Formula; Space group; Case; Method; Remark; Result
Mn₂FeNi; I4̄m2, #119; -; PBEsol; doubtful; "elastic constant C12 174.0 GPa; elastic constant C13 112.5 GPa; elastic constant C33 266.6 GPa; elastic constant C44 168.5 GPa; largest spin moment on one atom 2.012 μB; Poisson's ratio (Hill average) 0.216"
SrPdSb; P6₃/mmc, #194; tin replacing antimony, site fraction 1/8; r2SCAN; -; "lattice constant a 4.553 Å; lattice constant c 9.131 Å; mean distance from the doped site to its 3 nearest neighbours 2.580 Å; change in volume per atom -0.132 %"
SrBi2O6; P-31m; Co substituting for Bi, 1 in 6; r2SCAN+rVV10; -; "net spin moment of the cell 2 μB; largest spin moment on one atom 1.362 μB"
Pt₂CuS₄; P2/m, #10; silver replacing copper, dopant: Ag, 25%; r2SCAN+SOC; -; "calculated widest gap near the Fermi level 0.352 eV; calculated gap between filled and empty levels 0.352 eV"
Y₃TaO₇; P1̄, #2; nitrogen replacing oxygen (site 1 of 7), site fraction 1/28; r2SCAN+D3(BJ)-ATM; doubtful: it includes the strain energy of another functional's geometry; substitution energy 5.24 eV
ordered Hf₀.₈Zr₀.₂C(110); I4/m, #87; d_slab = 10.3 Å; r2SCAN; -; surface energy 2.83 J/m2
ZrNb₃C₂N₂(110); P4/mmm, #123; d_slab = 8.9 Å; r2SCAN; -; "mean distance to the nearest neighbour 2.155 Å; distance between the film's outermost nuclei 6.914 Å; shortest distance between two atoms 2.058 Å"
TaO₂(110); I4₁/a, #88; d_slab = 3.4 Å; PBEsol; -; work function 5.37 eV
ordered Rb₀.₅K₀.₅AgTe; P3̄m1, #164; manganese replacing silver, site fraction 1/8; r2SCAN+rVV10; -; substitution energy 0.88 eV
Y₃Fe₇Co₂; C2/m, #12; iridium replacing cobalt, site fraction 1/6; r2SCAN; -; "density of states within about 0.4 eV of the Fermi level 0.697 states/eV per atom; spin polarisation near the Fermi level -54.26 %; net spin moment of the cell 54.34 μB; largest spin moment on one atom 2.767 μB"
NaSrBi(101̄0); P6̄2m, #189; d_slab = 21.6 Å; PBEsol+D3(BJ); doubtful: it includes the strain energy of another functional's geometry; surface energy 0.85 J/m2
CaIr₄Zn₈; I4/mmm, #139; gold replacing iridium, dopant: Au, 6.25%; r2SCAN; -; "lattice constant a 8.577 Å; lattice constant c 5.566 Å; mean distance from the doped site to its 10 nearest neighbours 2.696 Å; change in volume per atom 0.575 %"